{"compound": "CoAl6Si2", "space_group": "P31m", "system": "Ge_Si center, 1 out of 12", "method": "rMS-RPBEl", "density of states within about 0.4 eV of the Fermi level [states/eV per atom]": 0.261}
{"compound": "AgCNS", "space_group": "Pnnm", "system": "Ge_N center, 1 out of 8", "method": "r2SCAN+D3(BJ)", "remark": "doubtful: it includes the strain energy of another functional's geometry", "substitution energy [eV]": 3.26}
{"compound": "La8PdSn2", "space_group": "C2/m", "system": "(001)-oriented surface, t_film = 19.3 Å", "method": "SG4", "work function [eV]": 2.94}
{"compound": "Na2MnSiSe4", "space_group": "P-4", "system": "neutral V_Si center, supercell of 32 atoms", "method": "r2SCAN", "theoretical widest gap near the Fermi level [eV]": 1.399, "theoretical gap between filled and empty levels [eV]": 0.269}